formula  system  theory  remark  change in ideal tensile strength relative to the clean grain boundary [%]
Sc in place of Cu at a Σ5 symmetric tilt grain boundary in FCC Cu (boundary plane (210), tilt axis [001])  1 Sc per 0.14 nm² of GB, tension ⊥ GB, 0 K, fixed lateral cell, 30-site bicrystal, min. lateral size 3.6 Å, GB–GB distance 12 Å  r2SCAN meta-GGA  not checked against measurements; the boundary with Sc gave way in part first, so it may depend much on the loading steps  -32.0